Simulation summary

Within the study of a defect (r²SCAN, against HSE06's band edges, with one trapped carrier's self-interaction removed), N_O in ScSbO3 [R3m] is found to have a defect formation enthalpy at mid-gap EF under the growth conditions most favourable to the defect of 3.16 eV.
Within the study of a defect (r²SCAN, against HSE06's band edges, with one trapped carrier's self-interaction removed), Ag_Cd in Li2CdSiSe4 [Pnma] is found to have a defect formation enthalpy at mid-gap EF under the growth conditions most favourable to the defect of 0.13 eV.
Within the study of a defect (r²SCAN+rVV10, against HSE06's band edges, with one trapped carrier's self-interaction removed), N_O in (COS)(CO2)5 [Pc] is found to have a defect formation enthalpy at mid-gap EF under the growth conditions most favourable to the defect of 2.16 eV.
Within the study of a defect (r²SCAN, against HSE06's band edges), Fe_Co in ScHf2TaCo4Sb4 [P-42m] is found to have a defect formation enthalpy at mid-gap EF under the growth conditions most favourable to the defect of 0.71 eV.
Within the study of a defect (r²SCAN+rVV10, against HSE06's band edges), H_i in Mg2SnSe2I2 [R-3m] is found to have a defect formation enthalpy at mid-gap EF under the growth conditions most favourable to the defect of 1.64 eV.
Within the study of a defect (r²SCAN, against HSE06's band edges), K_Sr in SrB2S4 [Cccm] is found to have a defect formation enthalpy at mid-gap EF under the growth conditions most favourable to the defect of 0.11 eV.
P_S in KYSiS4 [P2_1] was studied in the study of a defect (r²SCAN+rVV10, against HSE06's band edges), where its defect formation enthalpy at mid-gap EF under the growth conditions most favourable to the defect equals 1.44 eV.
P_S in CdZn3SeS3 [R3m] was studied in the study of a defect (r²SCAN, against HSE06's band edges), where its defect formation enthalpy at mid-gap EF under the growth conditions most favourable to the defect equals 0.68 eV.